BiInAu$_2$ (space group P4/mmm)
functional: vdW-DF-C09
remark: doubtful: it includes the strain energy of another functional's geometry
E$_{form}$: 0.1 eV/atom

Sn$_3$Sc$_2$N$_4$ (space group P$\bar{3}$m1)
functional: DFT (LDA)
E$_{form}$: -0.8 eV/atom

MoWS4 (space group P-6m2)
functional: DFT (LDA)
E$_{form}$: -1.1 eV/atom

C$_3$Cl$_3$BrN$_2$S$_3$ (space group P2$_1$/m)
functional: DFT (LDA)
remark: doubtful: it includes the strain energy of another functional's geometry
E$_{form}$: 0.0 eV/atom